Simulation summary

Task: estimate the SevenNet-l3i5 (machine-learned potential) result for ordered Cu3Zn0.5Cd0.5Sn2O6 [I4mm] (remark: doubtful: it includes the strain energy of another functional's geometry).
Answer: E_mix (ref. Cu3CdSn2O6 and Cu3ZnSn2O6, both P4mm) -2.257 meV/atom